Calculated properties

crystal & symmetry & method & result & measured \\
\hline
Al₂TiO₅ & #2 & r²SCAN+rVV10 & ρ 4.07 g cm⁻³; atomisation energy per atom 6.69 eV atom⁻¹ & Al2TiO5 (Cmcm): density 3.68 g/cm³ (theoretical full density) \\
tavorite-type Fe(SO₄)(OH) & - & DFT (r2SCAN) & ρ 3.30 g cm⁻³; formation energy with respect to competing phases -9 meV atom⁻¹; atomisation energy per atom 4.47 eV atom⁻¹ & - \\
Tl3U4O12 & Im-3m & DFT (r2SCAN) & ρ 9.27 g cm⁻³; formation energy with respect to competing phases 19 meV atom⁻¹; atomisation energy per atom 6.13 eV atom⁻¹; N(EF) 0.84 per eV per atom & - \\
MnTh2GeO3 & P4/nmm & DFT (r2SCAN) & ρ 9.27 g cm⁻³; atomisation energy per atom 6.83 eV atom⁻¹; N(EF) 0.019 per eV per atom & - \\
Ra₂PdTeO₆ & #225 & DFT (r2SCAN) & ρ 8.77 g cm⁻³; formation energy with respect to competing phases 57 meV atom⁻¹; atomisation energy per atom 4.46 eV atom⁻¹ & - \\
K₃Cr₄F₁₂ & #6 & r²SCAN+U & ρ 3.35 g cm⁻³; formation energy with respect to competing phases 28 meV atom⁻¹ & - \\
CeNi₄Zn & #187 & DFT (r2SCAN) & ρ 8.72 g cm⁻³; atomisation energy per atom 4.31 eV atom⁻¹; N(EF) 0.931 per eV per atom & - \\
CoF₃ & #167 & DFT (r2SCAN) & ρ 4.00 g cm⁻³; atomisation energy per atom 4.00 eV atom⁻¹ & density 3.88 g/cm³ (hexagonal), cohesive energy 3.77 eV per atom (heats of formation) \\
Gd₂NiSb₂ & #186 & DFT (r2SCAN) & ρ 8.26 g cm⁻³; formation energy with respect to competing phases 44 meV atom⁻¹; atomisation energy per atom 4.62 eV atom⁻¹; N(EF) 0.08 per eV per atom & - \\
BaZn₂As₂ & #164 & DFT (r2SCAN) & ρ 5.77 g cm⁻³; formation energy with respect to competing phases 39 meV atom⁻¹; atomisation energy per atom 2.94 eV atom⁻¹ & - \\
TiMnPd₂Sb₂ & #122 & DFT-PBE & ρ 7.66 g cm⁻³; atomisation energy per atom 4.09 eV atom⁻¹ & - \\
clinopyroxene MgFeSi₂O₆ & #15 & r²SCAN+U & ρ 3.72 g cm⁻³; formation energy with respect to competing phases 28 meV atom⁻¹ & - \\
NiTa₃O₈ & #38 & DFT-PBE & ρ 8.75 g cm⁻³; formation energy with respect to competing phases 190 meV atom⁻¹; atomisation energy per atom 6.87 eV atom⁻¹; N(EF) 0.45 per eV per atom & - \\
LaPt₃ & #166 & DFT-PBE & ρ 15.29 g cm⁻³; formation energy with respect to competing phases 6 meV atom⁻¹; atomisation energy per atom 6.15 eV atom⁻¹; N(EF) 0.88 per eV per atom & - \\
Co₂P₄O₁₃ & #11 & r²SCAN+U & ρ 3.33 g cm⁻³; formation energy with respect to competing phases 133 meV atom⁻¹ & - \\
ZrOsIr₄ & #123 & DFT (r2SCAN) & ρ 19.32 g cm⁻³; formation energy with respect to competing phases 25 meV atom⁻¹; atomisation energy per atom 7.56 eV atom⁻¹; N(EF) 0.52 per eV per atom & - \\